Calculated properties

According to HSE06, interstitial O in monoclinic ZrO2 (P21/c) (charge +1, spin 1/2, about C1 symmetry, nucleus: Zr with 8 O at 2.07 to 2.59 Å, 2.59 Å from the atom with the most spin) (remark: this charge is never the stable one; the isotropic part is numerically unsure by about 3 MHz; the isotropic part lacks core polarization) has an isotropic ⁹¹Zr HFCC of 3.02 MHz.